compound	space group	case	method	shortest La–O interatomic distance [Å]	La–O stretching force constant for the nearest O atom [eV/Å²]	interatomic distance r between La and its 2nd–4th closest O atoms [Å]	La–O stretching force constant for the 2nd to 4th nearest O atoms [eV/Å²]	La–O distance (5th nearest O atom) [Å]	bond-stretching force constant k between La and its 5th closest O atom [eV/Å²]
rhombohedral ZnInGaO₄	R3m	La replacing Zn, ordered host, defect in charge state +1	r2SCAN meta-GGA	2.21	8.9	2.27	7.7	2.55	2.0